Computed values

1. MoTe2 (space group P-6m2): rVV10 directional harmonic mean hole mass ⟨1/m<sub>h</sub>*⟩⁻¹ 1.824 m₀
2. monoclinic Li<sub>6</sub>Ac<sub>2</sub>As<sub>3</sub>P (space group Cm, #8): DFT-r2SCAN directional harmonic mean hole mass ⟨1/m<sub>h</sub>*⟩⁻¹ 0.396 m₀, isotropic shear modulus μ (Hill approximation) 39.52 GPa, Young's modulus (Voigt–Reuss–Hill average) 94.51 GPa, ΔH<sub>mix</sub> relative to Li<sub>3</sub>AcP<sub>2</sub> (P-3m1) and Li<sub>3</sub>AcAs<sub>2</sub> (P-3m1) 1.859 meV per atom, isotropic Poisson ratio (VRH) 0.196, v<sub>L</sub> (polycrystal) 4.503 km s⁻¹
3. AcCuF6 (space group R-3m): DFT-r2SCAN (remark: doubtful) directional harmonic mean hole mass ⟨1/m<sub>h</sub>*⟩⁻¹ 1.559 m₀
4. rhombohedral YSbO<sub>3</sub> (space group R3m, #160): rMGGAC (remark: doubtful) directional harmonic mean hole mass ⟨1/m<sub>h</sub>*⟩⁻¹ 2.193 m₀
5. hexagonal ordered Sn<sub>0.5</sub>Si<sub>0.5</sub>O<sub>2</sub> (space group P6<sub>3</sub>mc, #186): EV93 (remark: doubtful) directional harmonic mean hole mass ⟨1/m<sub>h</sub>*⟩⁻¹ 2.974 m₀
6. monoclinic SnGeS<sub>2</sub>Se<sub>2</sub> (space group P2<sub>1</sub>/m, #11): DFT (LDA) (remark: doubtful: the gap is so narrow that the bands may be inverted) directional harmonic mean hole mass ⟨1/m<sub>h</sub>*⟩⁻¹ 0.538 m₀
7. tetragonal Al<sub>10</sub>As<sub>8</sub>BiP (space group P-4, #81): r²SCAN+rVV10 directional harmonic mean hole mass ⟨1/m<sub>h</sub>*⟩⁻¹ 0.282 m₀
8. M-type LuTaO4 (space group C2/c): DFT-r2SCAN directional harmonic mean hole mass ⟨1/m<sub>h</sub>*⟩⁻¹ 1.822 m₀
9. MnS2O6F2 (space group P-3), sheet, 1 layer: rVV10 (remark: doubtful) directional harmonic mean hole mass ⟨1/m<sub>h</sub>*⟩⁻¹ 4.634 m₀
10. CdAt2 (space group P-3m1): DFT-PBEsol directional harmonic mean hole mass ⟨1/m<sub>h</sub>*⟩⁻¹ 0.545 m₀
11. trigonal ordered NaSe<sub>0.75</sub>S<sub>0.25</sub> (space group P3m1, #156): DFT-HSE06 (remark: doubtful) directional harmonic mean hole mass ⟨1/m<sub>h</sub>*⟩⁻¹ 0.833 m₀
12. orthorhombic Sn<sub>2</sub>OFBr (space group Cmme, #67): DFT-PBEsol directional harmonic mean hole mass ⟨1/m<sub>h</sub>*⟩⁻¹ 1.347 m₀, isotropic shear modulus μ (Hill approximation) 17.45 GPa, Young's modulus (Voigt–Reuss–Hill average) 46.18 GPa, isotropic Poisson ratio (VRH) 0.323, v<sub>L</sub> (polycrystal) 3.354 km s⁻¹
13. orthorhombic Ba<sub>2</sub>Y<sub>2</sub>Te<sub>3</sub>SeH<sub>2</sub> (space group Fmmm, #69): SG4 directional harmonic mean hole mass ⟨1/m<sub>h</sub>*⟩⁻¹ 0.274 m₀, ΔH<sub>mix</sub> relative to BaYSe<sub>2</sub>H (P4/mmm) and BaYTe<sub>2</sub>H (P4/mmm) 9.684 meV per atom
14. trigonal Ta<sub>2</sub>VO<sub>6</sub> (space group P-31m, #162): PBEsol+U (remark: doubtful) directional harmonic mean hole mass ⟨1/m<sub>h</sub>*⟩⁻¹ 3.645 m₀
15. KIrTeSe (space group C2/m): DFT-PBEsol (remark: doubtful) directional harmonic mean hole mass ⟨1/m<sub>h</sub>*⟩⁻¹ 0.901 m₀
16. monoclinic ordered Al<sub>1.5</sub>Ga<sub>0.5</sub>S<sub>3</sub> (space group Cm, #8): vdW-DF2 directional harmonic mean hole mass ⟨1/m<sub>h</sub>*⟩⁻¹ 0.802 m₀, ΔH<sub>mix</sub> relative to Ga<sub>2</sub>S<sub>3</sub> (I41md) and Al<sub>2</sub>S<sub>3</sub> (I41md) 1.462 meV per atom